Simulation summary

* second transition state of Ti-O bond rupture in Ti(OH)2F-OTi(OH)3, modelling TiO2, by H2O2(aq) keeping its O-O bond, 3 further explicit waters, etchant at 1 mol/L, a path on which the metal first binds the new group; at this point: H transfer: B3LYP-D4/C-PCM imaginary frequency magnitude 330 cm⁻¹
* transition state of the gas-phase ligand exchange Rh(hfac)(CO)2 + Si2H6 → RhH(CO)2 + CF3C(O)CHC(CF3)OSiH2SiH3, singlet path, step 1 of 2; hfac: hexafluoroacetylacetonate: ωB97X-D3(BJ) imaginary frequency magnitude 121 cm⁻¹, d(Rh–Si) of the additional bond between the reactants 2.62 angstrom, Rh–Si Mayer BO (additional inter-reactant bond) 0.41, total Hirshfeld charge of the reactant 1 fragment 0.01 e
* amorphous Al2O3 bearing 7.2 OH groups per square nanometer, surface Al atom (bonded to 4 O; 3.0 Å below the adsorbate-free surface's top heavy atom) beside reacted Zr(NEtMe)4 (turned into C12H33N4Zr (with H from the slab, on O)), coverage 0.45 per nm²: PBEsol ΔSCF on r2SCAN+rVV10 geometries (remark: its lab check passed, but had no case like this; one small patch, and a learned potential made the glass; the surface is metastable, as it has a lower form; other products may be lower) Al 2p3/2 core-level shift with respect to the substrate line 0.13 eV
* hydroxylated (-111) surface of monoclinic HfO2 with 2.3 terminal and 2.3 bridging OH groups per nm², surface O atom (bonded to Hf, and to Zr of the adsorbate; 0.1 Å above the adsorbate-free surface's top heavy atom) beside the adsorbed product of the step O-H* + O-Zr(OH)3* → (O)2Zr(OH)2* + H2O (earlier: ZrCl4 binds at O-H and loses Cl as HCl, then H2O replaces the grafted group's Cl with OH, releasing HCl (three times)), coverage 0.76 per nm²: PBEsol ΔSCF on r2SCAN+rVV10 geometries (remark: its lab check passed, but had no case like this; the product may have lower forms) O 1s core-level binding energy (CLBE, from the surface's pre-adsorption vacuum level, aligned to one measured peak) 535.16 eV, O 1s core-level shift with respect to the substrate line -0.19 eV
* ceria (CeO2), Se_O defect: r2SCAN with HSE06 band edges (remark: a further charge may be stable) upper limit of the stable charge-state range 6 e, lower limit of the stable charge states 0.00 e
* amorphous InGaZnO4, reaction Ga-O + NH3 → Ga-NH2 + H-O of one molecule with one Ga-O bond, at one 1.91 Å bond picked for a low transition state, with the attacked Ga bonded to 5 O, and the leaving O to 2 Ga and 1 In at angles of 104° and 105° to the bond: PBE0-D3(BJ) on r2SCAN+rVV10 geometries (remark: the same calculation in r2SCAN+rVV10 missed its lab check on reaction energies; a learned potential made the glass; other bonds change too; the search is unsure in glasses with a metal) overall reaction energy from the free gas molecule and guest-free glass to the product (negative if downhill) 0.22 eV
* a single Rh adatom at an A step (with a square microfacet) of Ni(111): r2SCAN+rVV10 (remark: this method missed its lab check on metal adatoms) step-foot adsorption energy, E_ads = E(slab+atom) − E(slab) − E(atom) -5.412 eV
* 4H-SiC (P63mc), Hf on C's site, 4H polytype, hexagonal (h) C site, charge +2, Hf relaxed off the site, like an interstitial beside a vacancy: HSE06 (partly with r2SCAN force constants) + T-matrix (remark: not checked against measurements; the defect's scattering is probably a little low; a charged defect's resonance can depend on the cell's size; from a small supercell, whose images affect the defect strongly) f_res,min from the phonon scattering phase shifts, sharp or broad resonance 3.4 THz
* elementary step NH3* → NH2* + H* on RuSi(110) (CsCl structure, Ru/Si termination) precovered with 6.2 N nm⁻², 0.97 nm² cell: RPBE//rev-vdW-DF2 (remark: the surface itself rearranges; any barrier to entering the layer is left out) saddle-point energy with respect to the gaseous reactant 0.64 eV
* gaseous MoSCl, name: chlorosulfidomolybdenum: G0W0@ωB97X-D3(BJ)//ωB97X-D3(BJ) (remark: not checked against measurements) binding energy of the occupied level numbered 13 from the HOMO, degenerate sets counted once 20.8 eV, binding energy of the occupied level numbered 14 from the HOMO, degenerate sets counted once 24.5 eV
* polar orthorhombic (Pca21) ZrO2 with Y on 6.25% of the cation sites and Cl on 3.12% of the anion sites, stress-free, one quasi-random Zr30Y2O62Cl2 cell: r²SCAN (remark: not checked against measurements) Hill average of the bulk modulus, K_H 183 GPa, Hill-averaged shear modulus 97 GPa
* H2O on Ru(0001) + 1.9 chd/nm² precoverage, 1.59 nm² cell, chd: 1,3-cyclohexadiene: rev-vdW-DF2 (remark: this method missed its lab check on clean surfaces; the clean surface's cell may differ in width) change in adsorption energy relative to the clean surface (positive = weaker binding) 0.09 eV
* dissociation of adsorbed H2O2 into 2 adsorbed OH on Mo(110) at an O precoverage of 10.7 nm⁻², 1.12 nm² cell: harmonic transition-state theory on RPBE//rev-vdW-DF2 (remark: the layer has a lower arrangement that the search missed; no saddle, as the path falls straight to the products) log10 of the reverse rate constant in s⁻¹ at 300 °C, per site at unit coverages -27.7
* tantalum nitride (TaN) (P-62m), B at a vacancy trap on the Ta sublattice, the lowest of the inequivalent Ta sites, B next to 2 N, including the vacancy's formation, B taken from B2H6 with release of H2, removed Ta referred to the pure element: PBEsol on rescaled r2SCAN geometries (remark: not checked against measurements) solution energy E_sol excluding zero-point energy 3.99 eV, solution energy including r2SCAN zero-point energy 3.66 eV
* cubic diamond (carbon), C_i–Ge_C complex, in its lowest form at each charge: DD-r2SCAN (remark: the spin is unsure) minimum principal component of the elastic dipole tensor for q = 0 (positive = expansive) 43.7 eV, intermediate eigenvalue of the elastic dipole tensor in charge state 0 (positive for lattice expansion) 48.6 eV, largest eigenvalue of the defect force-dipole tensor at charge 0 (positive when the defect expands the lattice) 95.2 eV
* a single In adatom on Cu(100): PBEsol (remark: the same calculation in r2SCAN+rVV10 missed its lab check on metal adatoms) E_ad, free-atom reference (negative for exothermic adsorption) -3.128 eV
* GeSi3 (P-4m2), Ce on Ge's site, an ordered alloy: r²SCAN (remark: may be far off, from a poor partition) Bader charge on Ce for defect charge state q = +1 1.36 e, Bader charge on Ce for defect charge state q = -1 1.45 e
* F-covered amorphous SiO2 (4.1 F atoms/nm²), etch step (*O)2SiF2 + Cl2(g) → (*O)SiClF2 + *OCl (Cl2 breaking the Si-O back bond; once the site has reacted with 1 HF), at a site where one Si atom starts bonded to F at 1.56, F at 1.57, O at 1.60, O at 1.60 Å, 1.45 nm² cell: ωB97M-V//r2SCAN+rVV10 (remark: not checked against measurements; one patch of a glass that a learned potential made; one site of one small amorphous model; the surface is metastable, as it has a lower form) initial-state adsorption energy E_ads (negative values indicate binding) -0.30 eV, reaction energy relative to the separated reactants 1.26 eV, lowest reaction energy found among the sites, separated reactants to product 0.98 eV
* GaInAs2, primary knock-on arsenic atom, CuAu-ordered zinc blende structure, bonded to 2 Ga and 2 In, 144-atom cell at 0 K, kicked about 3° off [-1-1-1], 2° from pointing at a bonded neighbour, on a line that passes 0.1 Å from the In atom 2.6 Å ahead, one trajectory after a recoil of 11.9 eV: r²SCAN (remark: not checked against measurements) trajectory's peak potential energy above that of the defect-free crystal 9.76 eV
* amorphous form of In2O3, O atom (of a hydroxyl; neighbours In at 2.10 Å (which has 6 O), In at 2.27 Å (6 O), In at 2.48 Å (7 O); H at 0.973 Å; 0.97 Å from the defect) at interstitial H (charge +1; as a hydroxyl; nearest metals In at 2.4 Å, In at 2.4 Å, In at 2.5 Å, In at 2.7 Å and In at 3.5 Å): LAK ΔSCF on r2SCAN geometries (remark: a learned potential made the glass; the structure isn't a minimum in HSE06; without the cell's charged background, about 0.2 eV higher per unit of positive charge) O 1s chemical shift in binding energy, referenced to the average of all O sites in the defect-free film 2.07 eV
* amorphous In-Zn oxide (In:Zn = 1:2), O atom (bonded to 4 Zn; 3.16 Å from the defect) at interstitial H (charge -1; as a hydroxyl; nearest metals In at 2.4 Å, Zn at 2.5 Å, Zn at 2.5 Å, In at 2.6 Å and Zn at 3.4 Å): r²SCAN (remark: such values missed their lab check; a learned potential made the glass; it may ionize in a larger cell; metals trap two of the electrons, and in HSE06 such forms are almost never as stable as charge +1) ¹⁷O quadrupole coupling constant (C_Q) -1.66 MHz, EFG asymmetry parameter η 0.51
* surface reaction cyclo[CH2CH2CH2CH2CH2]* → cyclo[CH2CH2CH2CH2CH]* + H* over the Si-terminated (210) facet of HfSi (axes b < c < a): harmonic transition-state theory on r2SCAN+rVV10//rev-vdW-DF2 (remark: the same calculation in rev-vdW-DF2 missed its lab check on barriers) log10(k_1/s⁻¹), forward step, T = 200 °C 3.0, log10(k_1/s⁻¹), forward step, T = 300 °C 4.6, log10(k_1/s⁻¹), forward step, T = 400 °C 5.7, log10 of the reverse rate constant in s⁻¹ at 300 °C, per site at unit coverages 8.7, reactive sticking coefficient at 300 °C (log10) -6.4
* PbF2(111) in the β phase, reaction Pb(acac)* + F* + Hacac(g) → Pb(acac)2* + HF(g) at a top Pb atom (originally bonded to 7 F), 1.35 nm² cell: RPBE//r2SCAN+rVV10 (remark: not checked against measurements; a state may be metastable; may include a rearrangement of the surface) ΔE of ligand uptake 0.41 eV
* amorphous InGaO_x (In/Ga = 1/5), O atom (bonded to 3 Ga; 2.59 Å from the defect) at interstitial H (charge -1; as H on metal; nearest metals Ga at 1.9 Å, In at 1.9 Å, Ga at 3.0 Å, Ga at 3.2 Å and Ga at 3.5 Å): r²SCAN (remark: not checked against measurements; a learned potential made the glass; usually not the lowest form at this charge; without the cell's charged background, about 0.2 eV higher per unit of positive charge; with the core hole its sign may differ) ΔE_B(O 1s, initial state) with respect to the pristine-film O average 0.24 eV, change in the atom's initial-state O 1s binding energy on introducing the defect 0.30 eV
* encounter complex of Ru(CH2CHCH2)2 and H2O en route to the oxidative-addition product RuH(CH2CHCH2)2(OH) in the gas phase, singlet: PW6B95-D3(BJ)//ωB97X-D3(BJ) (remark: not checked against measurements) relative enthalpy at 298 K (vs. separated reactants) -50.6 kJ/mol
* HZO (HfZrO4) (Pc), V_Zr–W_Hf complex, polar orthorhombic phase, Hf and Zr in alternate (001) planes, charge -1, spin 1/2, about C1 symmetry, nucleus: Zr with 7 O at 2.04 to 2.31 Å, 3.22 Å from the atom with the most spin: DD-PBE0 on HSE06 geometries (remark: this charge is never the stable one; the isotropic part lacks core polarization) ⁹¹Zr anisotropic hyperfine coupling constant b (A∥ = a + 2b) -0.15 MHz
* amorphous InGaO_x (In/Ga = 3/1), O atom (bonded to 4 In; 2.91 Å from the defect) at interstitial H (charge -1; as H on metal; nearest metals In at 1.8 Å, In at 1.9 Å, Ga at 2.8 Å, In at 3.1 Å and In at 3.4 Å): HSE06 on r2SCAN geometries (remark: such values missed their lab check; a learned potential made the glass; usually not the lowest form at this charge) ¹⁷O quadrupole coupling constant (C_Q) 2.67 MHz
* a single Cu adatom on Al(111) with Ga in a quarter of its top layer: transition-state theory on PBEsol with r2SCAN+rVV10's prefactor (remark: not checked against measurements; the adatom is metastable, as it's lower once it enters or rearranges the surface; the added element's arrangement is assumed; only a scale, as the barrier is under 3 kT) single-path hopping rate in the most favourable direction at 100 °C 1.6e+11 s⁻¹, single-path hopping rate in the most favourable direction at 250 °C 3.7e+11 s⁻¹, single-path hopping rate in the most favourable direction at 400 °C 5.8e+11 s⁻¹
* m-zirconia, Zn_Zr defect, net spin 2 μB at charge +2 and 1 μB at charge +1: r²SCAN (remark: the same atoms are lower as another defect; one charge is never the lowest (negative U); the host also self-traps holes; such energies were too low in their lab check) vertical valence-band-to-defect transition energy, initial charge +2 1.03 eV
* reaction NiCp(NO)* → Ni(Cp)* + NO* on Ni-terminated δ-Ni2Si(100) (axes b < a < c) precovered with 7.6 H per nm², 1.05 nm² cell: harmonic transition-state theory on rev-vdW-DF2 (remark: this method missed its lab check on clean surfaces' barriers; the layer rearranges into a higher form than its reference, and a lower one may exist; may be too fast, as any rise to the separated fragments isn't counted) log10(k_1/s⁻¹), forward step, T = 200 °C 7.4, log10(k_1/s⁻¹), forward step, T = 300 °C 8.4, log10(k_1/s⁻¹), forward step, T = 400 °C 9.1, log10 of the unblocked reaction probability per gas-surface encounter at 300 °C (no blocking by the layer) 0.0
* β-Si3N4(0001) terminated with 6.0 NH2 and 6.0 NH groups per nm², reaction N-SiH(NMe2)2* + N → N-SiH(NMe2)(NMeCH2)* + NH (hydrogen abstraction by a radical; following N-H* + SiH(NMe2)3 → N-SiH(NMe2)2* + HNMe2; the grafted Si is bonded to one NH of the surface), 1.50 nm² cell: rev-vdW-DF2//r2SCAN+rVV10 (remark: not checked against measurements; no other adsorption site was searched) initial-state adsorption energy ΔE_ads (negative if energetically favourable) -0.26 eV
* SiH2I2(ads) → SiH2I(ads) + I(ads) on Si-terminated tetragonal WSi2(112), CH3-precovered at 4.8 nm⁻², 1.24 nm² cell: optB88-vdW//rev-vdW-DF2 (remark: not checked against measurements; the surface itself rearranges) reaction energy E_rxn, non-interacting separate adsorbates -0.05 eV